Calculated properties

With PBEsol, we obtain for Ti substituting for Zr in Hf2ZrN2 (R-3m) (25% Ti) an average DOS within approximately ±0.4 eV of the Fermi level of 0.459 states/eV per atom. Calculations on v_Si[0] (site 1 of 8) in TiPtSi₂ (Pm, #6) (simulation box of 32 atoms) with PBE yield an average DOS within approximately ±0.4 eV of the Fermi level of 0.641 states/eV per atom. With GFN1-xTB (tight binding), we obtain for Cᵢ[0] in GeSi₄C (P3m1, #156) (simulation box of 24 atoms) an average DOS within approximately ±0.4 eV of the Fermi level of 0.315 states/eV per atom. With LDA, we obtain for tetragonal MoB an average DOS within approximately ±0.4 eV of the Fermi level of 0.337 states/eV per atom. Calculations on S_B in Li₃Zr₂Ir₃B (R3m, #160) (1-in-4 replacement) with PBE yield an average DOS within approximately ±0.4 eV of the Fermi level of 0.491 states/eV per atom. With LDA (VWN), we obtain for Zn_Al in B2 CoAl (Pm3̄m, #221) (with 6.25% zinc) an average DOS within approximately ±0.4 eV of the Fermi level of 0.449 states/eV per atom. With optB86b-vdW, we obtain for B2 ZrRu (Pm3̄m, #221) an average DOS within approximately ±0.4 eV of the Fermi level of 0.377 states/eV per atom. Calculations on CuPt-ordered GaAs₀.₅Sb₀.₅ with PBE yield an average DOS within approximately ±0.4 eV of the Fermi level of 0.037 states/eV per atom. Calculations on PtNi₂Cu₂Al₅ (P3m1, #156) with AM05 yield an average DOS within approximately ±0.4 eV of the Fermi level of 0.314 states/eV per atom. With PBE, we obtain for Ni_Fe in ScTaFe₂ (Fm3̄m, #225) (1-in-16 replacement) (remark: doubtful: the average over energy may be far from the value at the Fermi level itself, and can even change the other way) an average DOS within approximately ±0.4 eV of the Fermi level of 0.506 states/eV per atom. Calculations on Ti₃IrSi₄ (Pm, #6) with r2SCAN yield an average DOS within approximately ±0.4 eV of the Fermi level of 0.504 states/eV per atom. Calculations on a neutral Te vacancy (next to 3 W) in TaWTe4 (P-6m2) (24-atom cell) with rev-vdW-DF2 (remark: doubtful) yield an average DOS within approximately ±0.4 eV of the Fermi level of 0.531 states/eV per atom. With PBE, we obtain for Ni substituting for Pt in RhPt (R-3m) (25% Ni) an average DOS within approximately ±0.4 eV of the Fermi level of 1.570 states/eV per atom, a DOS spin polarization near EF of -10.75 % and a largest single-site spin moment (m_max) of 0.938 μB. Calculations on Sb_Sn in α-SnO (with 25% antimony) with LDA yield an average DOS within approximately ±0.4 eV of the Fermi level of 0.203 states/eV per atom. Calculations on W₄Re₃ (I4mm, #107) with vdW-DF-cx yield an average DOS within approximately ±0.4 eV of the Fermi level of 0.751 states/eV per atom. With r²SCAN+D3(BJ), we obtain for Bi_Te (site 5 of 7) in W₂Mo₂SeTe₇ (Pm, #6) (1-in-14 replacement) an average DOS within approximately ±0.4 eV of the Fermi level of 0.315 states/eV per atom. With PBEsol, we obtain for ordered Sn₀.₁₂₅Ge₀.₈₇₅ (Amm2, #38) an average DOS within approximately ±0.4 eV of the Fermi level of 0.070 states/eV per atom. Calculations on Nb8C7N (P-3m1) with PBE yield an average DOS within approximately ±0.4 eV of the Fermi level of 0.459 states/eV per atom and a ΔE_mix vs. P63/mmc NbN and P63/mmc NbC of -8.188 meV per atom. With PBE, we obtain for v_Mg[0] (next to 2 Ge and 10 Mg) in Mg₅Ge (R32, #155) (simulation box of 24 atoms) an average DOS within approximately ±0.4 eV of the Fermi level of 0.443 states/eV per atom. Calculations on Sc_Mo (site 2 of 2) in NbWMo₂S₈ (P3m1, #156) (1-in-6 replacement) with LDA yield an average DOS within approximately ±0.4 eV of the Fermi level of 0.324 states/eV per atom. Calculations on Sc_Zr in ordered Zr₀.₅Ti₀.₅Si₂ (Amm2, #38) (with 20% scandium) with PBE yield an average DOS within approximately ±0.4 eV of the Fermi level of 0.271 states/eV per atom. Calculations on As_C (3-fold site) in TiAl₃C₃ (P6₃/mmc, #194) (1-in-18 replacement) with LDA yield an average DOS within approximately ±0.4 eV of the Fermi level of 0.242 states/eV per atom. With PW91, we obtain for RuOs (C2/m) an average DOS within approximately ±0.4 eV of the Fermi level of 0.734 states/eV per atom. With LDA, we obtain for Sb_Pt (next to 2 S and 4 Se) in ordered PtS₀.₅Se₁.₅ (Pm, #6) (with 12.5% antimony) (remark: doubtful: it relaxed to a cell whose proportions differ from the given one's by over 8%) an average DOS within approximately ±0.4 eV of the Fermi level of 0.305 states/eV per atom. With PBEsol, we obtain for ordered Ni₂Ge₀.₅Si₀.₅ (Pmn2₁, #31) an average DOS within approximately ±0.4 eV of the Fermi level of 0.440 states/eV per atom. With MS2, we obtain for TiTaSi₄ (P2₁/m, #11) an average DOS within approximately ±0.4 eV of the Fermi level of 0.393 states/eV per atom. Calculations on Cu_Ir in NiIrSi₂ (Pmn2₁, #31) (with 25% copper) with LDA yield an average DOS within approximately ±0.4 eV of the Fermi level of 0.253 states/eV per atom. Calculations on Al substituting for Ga in A15 Nb3Ga (Pm-3n) (25% Al) with PBEsol yield an average DOS within approximately ±0.4 eV of the Fermi level of 1.250 states/eV per atom. Calculations on Ga_Ru in Sr₂RuSnO₆ (I4/m, #87) (1-in-4 replacement) with PBE (remark: doubtful) yield an average DOS within approximately ±0.4 eV of the Fermi level of 0.228 states/eV per atom and a DOS spin polarization near EF of -86.25 %. Calculations on MgBe₄Au₃ (R3, #146) with r2SCAN yield an average DOS within approximately ±0.4 eV of the Fermi level of 0.196 states/eV per atom. Calculations on Br_Se (next to 2 Nb and 1 W) in NbWS₃Se (P1, #1) (1-in-4 replacement) with rVV10 yield an average DOS within approximately ±0.4 eV of the Fermi level of 0.424 states/eV per atom. Calculations on v_Se[0] in ordered ZrSe₀.₅Te₁.₅ (P3m1, #156) (simulation box of 24 atoms) with PBE+D3(BJ) yield an average DOS within approximately ±0.4 eV of the Fermi level of 0.446 states/eV per atom.